{"compound": "PtRuSc₂", "space_group": "Fm3̄m", "method": "r2SCAN", "compression modulus [GPa]": 159}
{"compound": "ZnGaF5", "space_group": "C2/c", "system": "(100) surface", "method": "r2SCAN", "surface energy [J m⁻²]": 0.56}
{"compound": "Ba₈Ta₁₆PoO₈₇P₁₆", "space_group": "P1", "method": "r2SCAN", "magnetic moment [μB per atom]": 0.00}
{"compound": "Au₆MnCo₅O₁₂", "space_group": "C2/m", "method": "r²SCAN+U", "V/N [Å3/atom]": 11.2}